Simulation summary

According to HSE, orthorhombic ordered PtSe₀.₅S₀.₅ (Fmmm, #69) (-2.25% uniaxial strain along [100]) has an a-axis length of 7.027 Å, a cell length b of 7.198 Å, a c-axis lattice parameter of 12.55 Å, a density of 10.49 g/cm3, a mean NN distance of 2.357 Å and a shortest S–X distance (X in the first shell) of 2.336 Å.
At the r²SCAN+SOC level, orthorhombic Zr₃Zn (Pmm2, #25) (remark: doubtful: the average over energy may be far from the value at the Fermi level itself, and can even change the other way) shows a D(E) averaged from about 0.2 eV below to about 0.2 eV above EF of 0.983 states/eV per atom.
At the LDA level, tetragonal CdRb₂F₄ (I4/mmm, #139) (remark: without LO-TO splitting) shows a highest-frequency Γ mode without LO–TO splitting of 486 cm^-1.
At the HSE06+D3(BJ) level, rhombohedral Y₂SiBr₂ (R3̄m, #166) shows a computed smallest direct gap of 0.883 eV.
At the r²SCAN+D3(BJ) level, 1T-TaS2 (P-3m1) (+1.2% uniaxial strain along [11-20]) shows a D(E) averaged from about 0.2 eV below to about 0.2 eV above EF of 0.523 states/eV per atom, a Fermi velocity averaged over the Fermi surface of 5.174 10⁵ m/s, an E_strained − E_unstrained of 1.385 meV/atom and a uniaxial stress (tension positive) of 1.821 GPa.
According to r²SCAN+D3(BJ), monoclinic NbTe₂Cl₂ (C2/m, #12) has a ΔHf of -0.9 eV/atom.
At the HSE level, trigonal Co₃Fe₂Ge (P3̄m1, #164) shows a lowest zone-centre optic mode frequency (negative when imaginary) of 185.2 cm^-1.
At the GGA-PBEsol level, rhombohedral Hf₂AlNaO₆ (R3, #146) (remark: doubtful) shows an average electron effective mass of 0.58 m₀.
According to BLYP, Mg2Zn2S3Te (R3m) (+1.5% biaxial strain in the (0001) plane) has a volume per atom of 26 Å3/atom.
At the LDA level, orthorhombic ordered InTe₀.₅S₀.₅ (Pmn2₁, #31) (-1% uniaxial strain along [001]) (remark: doubtful: it relaxed to a cell whose proportions differ from the given one's by over 8%) shows a volume per atom of 27 Å3/atom.
At the PBEsol+DMFT level, orthorhombic Ni₂Co₂ScMg (Imm2, #44) shows a maximum long-time d-shell magnetic moment in the paramagnetic phase of 0.573 Bohr magnetons, a largest instantaneous d-shell moment m_inst of 1.500 Bohr magnetons and a mass enhancement m*/m of 1.827.
At the BEEF-vdW level, monoclinic AgAuRb₂Se₂ (C2/m, #12) shows a volume per atom of 39 Å3/atom.